Compound, Case, Theory, Remark, Result
α-cristobalite SiO2(101) with 4.9 single silanols per nm², "reaction O-SiH2I* + H → O-SiHI* + H2 (hydrogen abstraction by a radical; following O-H* + SiH2I2 → O-SiH2I* + HI; the grafted Si is bonded to one O of the surface), 1.63 nm² cell", r²SCAN+rVV10, not checked against measurements; no saddle was found, activation barrier (from the start of the path) 0.00 eV; overall energy barrier including desorption (largest rise from any state to a subsequent one) 0.09 eV
Ti adatom on the Si-terminated C54 TiSi2(111) surface, "top atoms shifted to the lowest form found in the cut's own cell, with a the shortest axis and c the longest", RPBE + transition-state theory with r²SCAN vibrations, the same calculation in r2SCAN missed its lab check on pure metals' adatoms; a lower path may exist; the path runs obliquely to this direction, "log10 of the defect diffusion coefficient along [-110] in cm²/s at 300 °C -16.3; log10 of the surface mass-transport diffusivity δD (cm³/s) at 100 °C along [-110], stoichiometric crystal -42.0; log10 of the surface mass-transport diffusivity δD (cm³/s) at 300 °C along [-110], stoichiometric crystal -31.4; log10 of the surface mass-transport diffusivity δD (cm³/s) at 400 °C along [-110], stoichiometric crystal -28.4"